Computed values

[HSE06] Mg2ZnS3 (space group Cc): computed largest energy gap near the Fermi level = 4.069 eV, computed energy gap between occupied and unoccupied states = 4.069 eV
[TM] SnPdAuAg (space group P3m1), (11-20) surface plane, thickness t = 6.2 Å (remark: doubtful: it includes the strain energy of another functional's geometry): surface energy σ = 1.1 J m⁻²
[PBEsol] La6IrRhO14 (space group C2/m) (remark: doubtful): volume per atom = 14 Å^3/atom
[r2SCAN] HgGeTe (space group P3m1), neutral V_Ge defect, 27-atom host supercell: average outward relaxation of the first-neighbor shell around the defect = 0.058 Å, maximum host-atom displacement = 0.271 Å
[LDA] RhAsP (space group P2₁/c), (001) surface plane, thickness t = 5.5 Å: electron work function = 5.1 eV
[PBEsol] SnTaSe₂ (space group P-6m2), Bi_Sn defect, site fraction 1/9 (remark: doubtful): substitutional energy = 0.1 eV
[r2SCAN] Sn₃Ni₃Au (space group Cm), (010) surface plane, thickness t = 10.0 Å: electron work function = 4.6 eV
[r2SCAN] Co₈TaTi₃ (space group R3m) (remark: doubtful): unit-cell edge length a = 4.734 Å, lattice parameter c = 23.22 Å